First-principles data

ωB97M-V//ωB97X-D3(BJ) run on gas-phase dissociation RuCpCl(CO)2⁻ → RuCp(CO)2⁻ + Cl (remark: not checked against measurements) finished: dissociation energy at 0 K = 2.73 eV
ωB97M-V//ωB97X-D3(BJ) run on gas-phase dissociation CoMe(CO)⁺ → CoMe + CO⁺ (remark: not checked against measurements; the double hybrid and the other functionals disagree) finished: dissociation energy at 0 K = 7.68 eV